Task: estimate the r2SCAN+SOC result for FrLiMgTeSe in C2221.
Answer: electron band mass 0.22 m₀

Task: estimate the CHGNet 0.3.0 (machine-learned potential) result for TaMo5 in P2/m (+2% uniaxial strain along [100], other dimensions held).
Answer: ΔE vs. the undeformed cell 6.241 meV per atom and axial stress under uniaxial loading (tensile positive) 5.698 GPa

Q: What does DFT-LDA give for AgZn2Al3 in P2/m?
A: The average DOS within approximately ±0.4 eV of the Fermi level is 0.309 states/eV per atom.

Task: estimate the r2SCAN meta-GGA result for PbO in I4/m (remark: without LO-TO splitting).
Answer: highest Γ-point phonon frequency 543 cm-1